Calculated properties

Compound; Symmetry; Method; Remark; Result
CaTi4Rh5; P4/mmm; r2SCAN; -; "stiffness coefficient c11 187 GPa; stiffness coefficient c12 118 GPa; stiffness coefficient c13 114 GPa; stiffness coefficient c33 250 GPa; stiffness coefficient c44 45.3 GPa; stiffness coefficient c66 57.2 GPa"
cubic Na3PSe4; -; r2SCAN; -; "stiffness coefficient c11 40.8 GPa; stiffness coefficient c12 14.6 GPa; stiffness coefficient c44 3.8 GPa"
ZnHfN2; I-42d; r2SCAN; -; "stiffness coefficient c11 186 GPa; stiffness coefficient c12 130 GPa; stiffness coefficient c13 135 GPa; stiffness coefficient c33 224 GPa; stiffness coefficient c44 75.3 GPa; stiffness coefficient c66 70.5 GPa"
ScPtZn; Cmcm; r2SCAN; -; "stiffness coefficient c11 226 GPa; stiffness coefficient c12 110 GPa; stiffness coefficient c13 108 GPa; stiffness coefficient c22 163 GPa; stiffness coefficient c23 93.0 GPa; stiffness coefficient c33 207 GPa"
AgAs2O6; C2/c; r2SCAN; elastically unstable; "stiffness coefficient c11 82.0 GPa; stiffness coefficient c12 38.2 GPa; stiffness coefficient c13 21.6 GPa; stiffness coefficient c22 60.4 GPa; stiffness coefficient c23 19.7 GPa; stiffness coefficient c33 123 GPa"
Mg4In2Ga3; C2/m; r2SCAN; -; "stiffness coefficient c44 15.7 GPa; stiffness coefficient c55 13.8 GPa; stiffness coefficient c66 14.2 GPa; stiffness coefficient c15 -2.7 GPa; stiffness coefficient c25 3.1 GPa; stiffness coefficient c35 1.0 GPa"
CeMo2SbO9; C2/c; r2SCAN+U; -; stiffness coefficient c46 0.9 GPa
CaGd2O4; Pnma; r2SCAN; -; "stiffness coefficient c44 65.3 GPa; stiffness coefficient c55 58.4 GPa; stiffness coefficient c66 47.7 GPa"
MgZnS2; Cm; r2SCAN; -; "stiffness coefficient c11 108 GPa; stiffness coefficient c12 44.7 GPa; stiffness coefficient c13 51.2 GPa; stiffness coefficient c22 106 GPa; stiffness coefficient c23 51.1 GPa; stiffness coefficient c33 103 GPa"
BaLa2Cr2O7; I4/mmm; r2SCAN+U; -; "stiffness coefficient c11 303 GPa; stiffness coefficient c12 79.7 GPa; stiffness coefficient c13 106 GPa; stiffness coefficient c33 297 GPa; stiffness coefficient c44 92.2 GPa; stiffness coefficient c66 89.9 GPa"
CdGe2O5; P-1; r2SCAN; -; "stiffness coefficient c24 22.3 GPa; stiffness coefficient c25 12.7 GPa; stiffness coefficient c26 -23.0 GPa; stiffness coefficient c34 -10.2 GPa; stiffness coefficient c35 13.9 GPa; stiffness coefficient c36 -17.2 GPa"
Ca3BiRu4O14; R-3m; r2SCAN; -; "stiffness coefficient c11 307 GPa; stiffness coefficient c12 102 GPa; stiffness coefficient c13 100 GPa; stiffness coefficient c33 304 GPa; stiffness coefficient c44 92.2 GPa; stiffness coefficient c14 8.7 GPa"
Eu2O3; C2/m; r2SCAN; -; stiffness coefficient c46 5.0 GPa
Ca3Sc2TaN6; C2/m; r2SCAN; -; stiffness coefficient c46 8.8 GPa
Ca2Ag3AsO6; C2/m; r2SCAN; -; stiffness coefficient c46 -0.5 GPa
NbH10C4OS2Cl3; P1; r2SCAN+rVV10; -; "stiffness coefficient c44 4.0 GPa; stiffness coefficient c55 4.4 GPa; stiffness coefficient c66 10.0 GPa; stiffness coefficient c14 0.1 GPa; stiffness coefficient c15 0.6 GPa; stiffness coefficient c16 1.1 GPa"